First-principles data

r2SCAN gives CaIn2PbCl6 (R3) an energy of formation of -1.60 eV per atom.
PBEsol gives Y4SiGe3 (Cm, No. 8) an energy of formation of -0.96 eV per atom.
r2SCAN+rVV10 gives HgZn3Se4 (R3m, No. 160) (remark: doubtful: it includes the strain energy of another functional's geometry) an energy of formation of -0.64 eV per atom.
r2SCAN predicts that Zn5Tl2S8 (I-4m2) has an energy of formation of -0.71 eV per atom.
r2SCAN predicts that HfZrO4 (I41/a) has an energy of formation of -3.83 eV per atom.
PET-OMat-S (machine-learned potential) predicts that CsRbCa2P2 (P4mm, No. 99) has an energy of formation of -0.80 eV per atom.
LDA predicts that CaCu2P (I-4m2, No. 119) has an energy of formation of -0.41 eV per atom.
TM gives rock-salt SrO an energy of formation of -2.83 eV per atom. As measured, SrO (Fm-3m) has a formation enthalpy of -592 kJ/mol (298 K).
HSE06 gives LiLaTe2 (R-3m, No. 166) an energy of formation of -1.58 eV per atom.
LDA gives HfTiN2O (I4mm, No. 107) an energy of formation of -2.32 eV per atom.
PET-MAD-S 1.6 (machine-learned potential) gives CaY2Au3 (P4/mmm, No. 123) an energy of formation of -0.89 eV per atom.
N12 gives K6OTe2 (Fm-3m, No. 225) an energy of formation of -0.89 eV per atom.
HSE06 gives SiC (P63/mmc) (remark: doubtful: it includes the strain energy of another functional's geometry) an energy of formation of 0.53 eV per atom. Measurements on SiC (phase not stated) find a formation enthalpy of -15 kcal/mol (298 K).
r2SCAN+rVV10 predicts that LaHf2CoIr (Cmcm) has an energy of formation of -0.48 eV per atom.
rVV10 gives Ge2S3Se (P-3m1, No. 164) an energy of formation of -0.23 eV per atom.
vdW-DF2 predicts that La2GaZn2Ge (P-6m2, No. 187) (remark: doubtful: it includes the strain energy of another functional's geometry) has an energy of formation of -0.52 eV per atom.